Computed values

When the Cl-O complex (off-center substitutional Cl at the Ru site, interstitial O) in Ru in P63/mmc, No. 194 (supercell of 96 sites, pair distance 4.22 Å, 1 shared host neighbour, Cl with 4 and O with 4 neighbouring Ru) is calculated with PBEsol on rescaled r2SCAN geometries (remark: not checked against measurements; may include binding to the vacancy beside Cl; the interaction reaches far, so further shells and periodic images may matter), the binding energy of the complex (positive if association is favoured) is 0.317 eV.

We ran RPBE on rescaled r2SCAN geometries on the substitutional-interstitial Zn-H pair (Zn on the Cu site) in Cu in Fm-3m, No. 225 (108-atom host supercell) (remark: not checked against measurements) and found that its binding energy of the lowest-energy configuration found (positive = attractive) is 0.005 eV.